First-principles data

We ran r2SCAN+rVV10 on zinc blende AlN with Dy on 8.33% of the cation sites (stress-free, one quasi-random Al44Dy4N48 cell) and found that its mean Bader charge of Al is 2.49 e, its mean Bader charge of Dy is 1.85 e and its mean Bader charge of N is -2.43 e.
When layered hexagonal phase of AlN with a boron cation fraction of 8.33%, constrained to stay flat (on a wurtzite-phase (0001) template at 0% epitaxial strain, single quasirandom Al44B4N48 supercell) is calculated with r2SCAN+rVV10, the mean Bader charge of Al is 2.52 e, the mean Bader charge of B is 2.31 e and the mean Bader charge of N is -2.50 e.
We ran r2SCAN+rVV10 on indium-doped Al0.75Sc0.25N, rocksalt phase, doping level 16.7% of cation sites (0 GPa, Al28Sc12In8N48 quasirandom supercell, single configuration) and found that its mean Bader charge of Al is 2.52 e, its mean Bader charge of Sc is 1.91 e, its mean Bader charge of In is 1.67 e and its mean Bader charge of N is -2.22 e.
When O-doped wurtzite AlN with O on 12.5% of anion sites and charge-compensating vacancies on 4.17% of cation sites (relaxed lattice, Al46N42O6 simulation cell) is calculated with r2SCAN+rVV10, the mean Bader charge of Al is 2.51 e, the mean Bader charge of N is -2.50 e and the mean Bader charge of O is -1.74 e.